Calculated properties

We ran r²SCAN on Ti3GeO8 (P2/m) and found that its electronic permittivity is 6.14, its lowest optical vibration at Γ is 80 cm⁻¹ and its highest vibration at Γ, with the longitudinal shift is 822 cm⁻¹.

We ran HSE06 on Bi<sub>2</sub>Si<sub>3</sub>O<sub>9</sub> (P6<sub>3</sub>/m, No. 176) and found that its electronic permittivity is 3.20, its lowest optical vibration at Γ is 63 cm⁻¹ and its highest vibration at Γ, with the longitudinal shift is 1107 cm⁻¹.